{"compound": "Si(111) surface with each topmost Si atom bonded to one H atom", "system": "etch step (*Si)3SiBr + HF(g) → (*Si)2SiBrF + *SiH (HF breaking the Si-Si back bond), cell area 1.15 nm²", "method": "r²SCAN+rVV10", "remark": "other bonds change too", "ZPE correction to Ea (adsorbed state → TS) [eV]": -0.14, "zero-point correction to the barrier measured from the separated reactants [eV]": -0.09, "ΔZPE of reaction, from isolated reactants to product [eV]": 0.03}
{"compound": "OH-functionalized amorphous SiO2 at 4.1 OH/nm²", "system": "etch step (*O)SiF3 + H2(g) → *OH + SiHF3(g) (H2 breaking the last Si-O back bond; once the site has reacted with 2 HF), four-coordinate Si site, Si-F = 1.56/1.57/1.57 Å and Si-O = 1.60 Å in the initial state, 1.60 Å bond dissociates, 1.45 nm² periodic cell", "method": "r²SCAN+rVV10", "remark": "one patch of a glass that a learned potential made; one site of one small amorphous model; the surface is metastable, as it has a lower form", "ZPE correction to Ea (adsorbed state → TS) [eV]": 0.08, "zero-point correction to the barrier measured from the separated reactants [eV]": 0.12, "ΔE_ZPE of adsorption into the pre-reaction state [eV]": 0.03, "ZPE correction to the reaction energy (separated reactants → separated products) [eV]": 0.20}